compound & case & theory & remark & Fermi level above the amorphous La2O3 VBM at which charge states +1 and 0 have equal formation energy [eV] \\
\hline
interstitial H near the interface of amorphous La2O3 on amorphous SiO2 & 2.8 Å into the amorphous La2O3 from interface 1, bonded to 1 La + 1 O at charge +1, bonded to 4 La at charge -1 & TASK & one site in one model; a metastable level in HSE06; the H stays a proton, with its electrons on the stack's own atoms; the same calculation in HSE06 missed its lab check & 3.76 \\